First-principles data

Y₃SbO₇ in Cmcm, no. 63, Ir-for-Sb substitution, 1 of 4 replaced by PBEsol -> net spin magnetic moment per cell 2 μB, maximum spin magnetic moment on a single atom 0.954 μB
Bi2S2Se, As substituting for Se in a sheet, 1 in 7 by r2SCAN -> net spin magnetic moment per cell 1 μB, maximum spin magnetic moment on a single atom 0.299 μB